DFT results

Crystal & Space group & Theory & Remark & Result \\
\hline
Sc$_2$Hf$_5$O$_{13}$ & P1, No. 1 & r2SCAN meta-GGA & without LO-TO splitting & ω$_{max}$(Γ) 740 cm⁻¹ \\
Ge$_3$O$_4$F$_4$ & Pm, No. 6 & r2SCAN+rVV10 & - & bulk elastic modulus 49 GPa \\
ScAsO$_4$·H$_2$O & C2/c, No. 15 & DD-r2SCANH with spin-orbit coupling & - & computed electronic band gap 8.10 eV \\
CsTiCl4 & Cmcm & r2SCAN linear response & - & magnon bandwidth from linear-response theory 54 meV; linear-response Curie–Weiss temperature Θ$_{CW}$ -103 K; linear-response magnon speed 29.8 km s⁻¹; molecular-field Néel point from a linear-response calculation 101 K \\
Cs$_2$PtI$_5$ & P4/mmm, No. 123 & r2SCAN+rVV10 & - & density 5.13 g/cc; E$_{hull}$ (compound itself excluded from the hull) 38 meV per atom; E$_{coh}$ 2.87 eV/atom \\
Pd$_2$SeS$_3$ & P1, No. 1 & r2SCAN+rVV10 & - & E$_f$ -0.33 eV/atom \\
Cs$_2$VF$_5$ & P4/mmm, No. 123 & r2SCAN+U & - & energy difference ΔE = E(AFM) − E(FM) with both states in the same structure -10.0 meV per magnetic atom; change in ferromagnetic stabilization energy per 1% increase in volume 0.15 meV per magnetic atom; moment magnitude with parallel spin alignment relative to that with antiparallel alignment 1.00; (V_↑↑ − V_↑↓)/V_↑↓ 0.06 %; absolute change in E$_{AFM}$ − E$_{FM}$ at ΔV/V = +1% 0.15 meV per magnetic atom; magnitude of the volume change needed to make the two magnetic orders degenerate 68.3 % \\
Ca$_3$Al$_2$P$_4$ & C2/c, No. 15 & r2SCAN meta-GGA & - & net spin moment 0.00 μB per atom \\
HgZn$_3$S$_4$ & I$\bar{4}$2m, No. 121 & HSE06 hybrid DFT & - & computed E$_g$ (direct) 2.38 eV \\
Ni2CoSe3 & P63/mcm & r2SCAN meta-GGA & - & bulk elastic modulus 93 GPa \\
Tl$_3$InAs$_2$ & P$\bar{1}$, No. 2 & r2SCAN+rVV10 & - & bulk elastic modulus 33 GPa \\
AcZnNS & P63mc & r2SCAN+rVV10 & - & density 6.78 g/cc; E$_{hull}$ (compound itself excluded from the hull) 45 meV per atom; E$_{coh}$ 4.69 eV/atom \\
Rb7Pd4O8 & C2/m & r2SCAN meta-GGA & - & max. atomic moment 0.19 μB; volume magnetization μ$_{0M}$ 0.03 T; magnitude of the spin polarization at the Fermi level 53 %; energy advantage of parallel spin alignment over the best alternative arrangement 0.0 meV per magnetic atom \\
NaRa$_2$CuO$_4$ & I4/mmm, No. 139 & r2SCAN meta-GGA & - & O$_2$ release energy 3.34 eV per molecule; mass loss as O$_2$ in the first decomposition step 1.3 % \\
NpRh3Sn2 & P6/mmm & GGA-PBE & - & max. atomic moment 3.90 μB; volume magnetization μ$_{0M}$ 0.39 T; magnitude of the spin polarization at the Fermi level 68 %; energy advantage of parallel spin alignment over the best alternative arrangement 5 meV per magnetic atom \\
SrBiSb & P2$_1$/m, No. 11 & r2SCAN meta-GGA & - & density 6.92 g/cc; E$_{coh}$ 2.97 eV/atom; DOS at the Fermi level 0.14 per eV per atom \\